Computed values

1. α-AlF3(11-20), ligand transfer F* + TiCl4 → Cl* + TiFCl3, which hands Cl to a top Al atom (originally bonded to 5 F), 1.39 nm² cell: r²SCAN+rVV10 Cl-Al separation at the saddle point (bond formed in the reaction) 2.23 Å, Ti-F separation at the saddle point (bond formed in the reaction) 1.97 Å, interatomic Ti-Cl distance in the activated complex (bond cleaved by the reaction) 2.82 Å, interatomic F-Al distance in the activated complex (bond cleaved by the reaction) 1.80 Å, lower bound for the TS imaginary mode (magnitude) 37 cm-1
2. α-Al2O3(0001) slab with a fluorinated surface holding 15.3 F per nm², ligand transfer F* + SiCl4 → Cl* + SiFCl3, which hands Cl to a top Al atom (originally bonded to 3 O and 3 F; already with 1 Cl in place of as many F), surface unit cell of 1.37 nm²: r²SCAN+rVV10 Cl-Al separation at the saddle point (bond formed in the reaction) 2.24 Å, Si-F separation at the saddle point (bond formed in the reaction) 1.83 Å, interatomic Si-Cl distance in the activated complex (bond cleaved by the reaction) 2.39 Å, interatomic F-Al distance in the activated complex (bond cleaved by the reaction) 1.81 Å, lower bound for the TS imaginary mode (magnitude) 68 cm-1